Calculated properties

ordered Hf₀.₂₅Zr₀.₂₅Ti₀.₅NiGe (No. 6), +2.25% shear deformation between [010] and [001] / vdW-DF-cx / calculated lowest direct band-gap energy E_dir 0.548 eV